When trimethylgallium adsorbed on a full inhibitor layer of (dimethylamino)trimethylsilane (bound by SiMe3(NMe2) + H* → SiC3H9* + C2H7N; 2.5 per nm²) on amorphous HfO2 with 6.7 OH/nm² (surface cell area 1.19 nm², p = 10 Pa) is calculated with transition-state theory on HSE06-D3(BJ)//r2SCAN+rVV10 (remark: not checked against measurements; one patch of a glass that a learned potential made; with estimated vibrations), the base-10 logarithm of the equilibrium fractional coverage of the intact adsorbate at 250 °C, without reactions is -8.2.